DFT results

ordered BaAgAs0.5P0.5 in P-6m2, hexagonal by r²SCAN+rVV10 -> elastic stiffness constant C11 121 GPa, elastic stiffness constant C12 38.5 GPa, elastic stiffness constant C13 30.2 GPa, elastic stiffness constant C33 77.1 GPa, elastic stiffness constant C44 32.6 GPa
V5Mo4Rh in P4/mmm, tetragonal by r²SCAN -> elastic stiffness constant C11 392 GPa, elastic stiffness constant C12 173 GPa, elastic stiffness constant C13 152 GPa, elastic stiffness constant C33 412 GPa, elastic stiffness constant C44 49.2 GPa, elastic stiffness constant C66 57.2 GPa
Ni13In9 in C2/m, monoclinic by r²SCAN -> elastic stiffness constant C46 5.0 GPa
YSc2Se3 in Immm, orthorhombic by r²SCAN -> elastic stiffness constant C11 130 GPa, elastic stiffness constant C12 33.0 GPa, elastic stiffness constant C13 86.2 GPa, elastic stiffness constant C22 202 GPa, elastic stiffness constant C23 31.0 GPa, elastic stiffness constant C33 139 GPa